Sn on In's site in Ag2InGaSe4 [I-4] was studied in r2SCAN+rVV10 with HSE06 band edges, where its unpaired electrons (charge +1) equals 0.00 and its unpaired electrons (charge 0) equals 1.

The (001) surface of Co7Al12 [P-1] (ending in 2 Al over Co) was studied in DFT (r2SCAN), where its work function equals 4.37 eV.

S on Cd's site in Cd3SeS2 [Fdd2] (site 16b at 0.01 0.08 0.5, in the growth that favours it most) was studied in r2SCAN+rVV10 with HSE06 band edges, where its formation energy with Fermi level at valence band top (charge +2) equals 1.39 eV, its formation energy with Fermi level at valence band top (charge +1) equals 1.62 eV, its formation energy with Fermi level at valence band top (charge 0) equals 2.15 eV, its formation energy with Fermi level at valence band top (charge -1) equals 3.62 eV and its formation energy with Fermi level at valence band top (charge -2) equals 5.37 eV.

H at an interstitial site in BeZn$_2$O$_3$ [Imm2] was studied in hybrid DFT (HSE06), where its transition level above valence band (+1/0) equals 3.52 eV and its transition level below conduction band (+1/0) equals 0.06 eV.

Within DFT (r2SCAN), a neutral F vacancy defect in LuRb$_2$Si$_4$O$_{10}$F [P2$_1$/m] (2e site (0.32, 0.25, 0.75), under F-rich conditions) is found to have a unrelaxed formation energy of 6.88 eV and a change of net moment of 1 μB.

Within hybrid DFT (HSE06), the ZnCa$_2$AsN (100) surface [P2$_1$/m] (CaN termination above Ca, from the bulk band edges) is found to have an electron affinity of 1.19 eV.

Within DFT (r2SCAN), the ordered Ge$_{0.5}$Si$_{0.5}$O$_2$ (0001) surface [P3$_1$21] (O termination above Ge, from the bulk band edges) is found to have an electron affinity of 5.12 eV.

Within DFT (r2SCAN), a neutral La vacancy in La2O2(SO4) [C2/c] (La-rich) is found to have a formation energy of 13.39 eV.